Computed values

| formula | space group | theory | result |
|---|---|---|---|
| Ra3Bi2MgO9 | P-3m1 | hybrid DFT (HSE06) | calculated smallest direct band-gap energy Eg,dir 0.47 eV; bandgap calculated with spin–orbit coupling (SOC) 0.37 eV; calculated minimum vertical band gap in the presence of SOC 0.37 eV |
| C7H4ONBr | P21 | r2SCAN+rVV10 | me* (DOS) 8.9 m0; NC (300 K) 6.7e+20 per cm³; energy separation to the next conduction band 0.00 eV; effective mass (holes) 15 m0; density-of-states mass md* for holes 16 m0; 300 K effective density of valence-band states NV 1.5e+21 per cm³ |
| Mg4AgZn | I422 | DFT (r2SCAN) | bare intraband plasma frequency ħω_p 6.74 eV; unscreened plasma energy (minimum over polarisation directions) 6.38 eV; energy of the lowest-lying plasmon 10.45 eV; localized surface plasmon resonance quality factor −ε1/ε2 at 633 nm 2.5; solar absorptance of an opaque sample 15 %; fraction of daylight transmitted by a 10-nm-thick film 25 % |
| orthorhombic Ga₉Pd₂Ca₃ | Immm | DFT (r2SCAN) | elastic shear modulus 53.5 GPa; tensile modulus 130 GPa; Poisson's ratio σ 0.22; mass density 6.19 g/cm3; bulk modulus of elasticity 76.9 GPa; universal elastic anisotropy index 0.11 |
| monoclinic Os₂K₄O₉ | C2 | DFT (r2SCAN) | Os spin moment magnitude (with SOC) 0.33 Bohr magnetons |
| orthorhombic AuLa₄GeN | Cmcm | DFT (r2SCAN) | EFG tensor eigenvalue Vzz for Ge -3.60 ×10²¹ V/m²; Ge-site field-gradient asymmetry parameter 0.39; modulus of the germanium nuclear quadrupole coupling e²Qq/h 17.1 MHz; highest-frequency Ge NQR line 2.81 MHz; EFG tensor eigenvalue Vzz for N 2.65 ×10²¹ V/m²; N-site field-gradient asymmetry parameter 0.06 |
| YScNi2 | Amm2 | DFT (r2SCAN) | spectral width of the hyperbolic regime 0.00 eV; mean imaginary part of the interband dielectric function from 800 to 2500 nm 35 |
| orthorhombic Ir₅CaP₂ | Immm | DFT (r2SCAN) | ρλ along the worst axis 23.3 ×10⁻¹⁶ Ω m² |
| NiIr3 | Imm2 | DFT (r2SCAN) | 3d orbital population per Ni atom (occupied states) 8.7; normalized first moment of the occupied Ni 3d projected density of states about EF -2.28 eV; 5d orbital population per Ir atom (occupied states) 7.9; normalized first moment of the occupied Ir 5d projected density of states about EF -3.92 eV |
| orthorhombic InCuFrF₆ | Imma | DFT (r2SCAN) | energy above the hull (EAH) 0.0 meV per atom; mass density 5.51 g/cm3; ΔEf with SOC -2.560 eV atom⁻¹ |
| hexagonal AgBaSb | P6̄m2 | r2SCAN+rVV10 | Pugh's ductility index (B/G) 1.58; compressional wave velocity 3.61 km s⁻¹; S-wave velocity VS 2.12 km s⁻¹; mean sound speed 2.35 km s⁻¹; Debye temperature TD 222 K; κph,min 0.44 W m-1 K-1 |
| cubic AlTaMn₂ | Fm3̄m | DFT (r2SCAN) | real part ε1 of the complex permittivity for 633 nm light 2.7; ε″(633 nm) 17 |
| Ba3Co4Ge4 | I-43m | DFT (r2SCAN) | EFG tensor eigenvalue Vzz for Ba -26.2 ×10²¹ V/m²; Ba-site field-gradient asymmetry parameter 0.13; modulus of the barium nuclear quadrupole coupling e²Qq/h 150 MHz; highest-frequency Ba NQR line 75.0 MHz; EFG tensor eigenvalue Vzz for Co -3.35 ×10²¹ V/m²; Co-site field-gradient asymmetry parameter 0.06 |
| orthorhombic BiAu₂Ba₂ | Immm | r2SCAN+rVV10 | 450 nm reflectance 52 %; 550 nm reflectance 50 %; 633 nm reflectance 47 %; 650 nm reflectance 48 % |
| rhombohedral Pt₃La₄ | R3̄c | DFT (r2SCAN) | ρλ along the worst axis 34.8 ×10⁻¹⁶ Ω m² |
| tetragonal Zn₄Au₅Sc | P4/mmm | DFT (r2SCAN) | 3d orbital population per Sc atom (occupied states) 1.9; normalized first moment of the occupied Sc 3d projected density of states about EF -2.51 eV; 5d orbital population per Au atom (occupied states) 9.7; normalized first moment of the occupied Au 5d projected density of states about EF -5.10 eV; 3d orbital population per Zn atom (occupied states) 10; normalized first moment of the occupied Zn 3d projected density of states about EF -7.86 eV |
| HgMnBr4 | R-3m | r2SCAN+U+rVV10 | Mn spin moment magnitude (with SOC) 4.59 Bohr magnetons; net spin moment with SOC 5.00 μB per formula unit |
| monoclinic Pd₆Fe₃Cr | P2₁/m | DFT (r2SCAN) | ⟨q_Bader⟩(Cr) 0.85 e; ⟨q_Bader⟩(Fe) 0.69 e; ⟨q_Bader⟩(Pd) -0.48 e |
| hexagonal In₃Pd₂NiY₃ | P6̄2m | DFT (r2SCAN) | elastic shear modulus 27.4 GPa; tensile modulus 75.0 GPa; Poisson's ratio σ 0.37; mass density 7.71 g/cm3; bulk modulus of elasticity 94.1 GPa; universal elastic anisotropy index 2.1 |
| Ce2N2Te | I4/mmm | DFT (r2SCAN) | compression modulus 80 GPa |
| Fe2TiO5 | Cmcm | r2SCAN+U | electron band mass 11.00 m0 |
| monoclinic TlInCr₂O₈·2H₂O | C2/m | DFT (r2SCAN) | ⟨q_Bader⟩(Tl) 0.91 e; ⟨q_Bader⟩(In) 2.11 e; ⟨q_Bader⟩(Cr) 2.20 e; ⟨q_Bader⟩(O) -1.00 e; ⟨q_Bader⟩(H) 0.66 e |
| rhombohedral IrRh₂La | R3̄m | DFT (r2SCAN) | shortest Rh–Ir distance 2.61 Å; shortest La–Ir distance 3.09 Å; shortest La–Rh distance 3.09 Å |
| ScPt2Cu | Pmmm | DFT (r2SCAN) | modulus of the copper nuclear quadrupole coupling e²Qq/h 18.0 MHz; highest-frequency Cu NQR line 9.05 MHz |